Simulation summary

At the r²SCAN level, F6 K1 Rb1 Ru1 in P312, #149 shows a Rb 4p electron count per atom (filled states) of 6.0, a VBM-referenced center of mass of the occupied Rb 4p partial DOS of -9.94 eV, a K 3p electron count per atom (filled states) of 6.0, a VBM-referenced center of mass of the occupied K 3p partial DOS of -12.57 eV, a Ru 4d electron count per atom (filled states) of 5.6 and a VBM-referenced center of mass of the occupied Ru 4d partial DOS of -4.11 eV.